Calculated properties

crystal & case & functional & remark & result \\
\hline
Ti + O dissociation channel of the isolated TiO molecule & - & PBE0-D3(BJ)//ωB97X-D3(BJ) & not checked against measurements; a ground state's spin is unsure & bond strength (BDE, 0 K) 6.92 eV \\
Cl in place of Ni at the Σ = 7 (321) symmetric tilt grain boundary (tilt axis [-111]) in CsCl-type NiAl & one segregated atom for every 0.92 nm² of boundary & RPBE & not checked against measurements & Rice-Wang change in work of separation per solute atom, solute at its most stable site on either fracture surface (negative if embrittling) -3.89 eV \\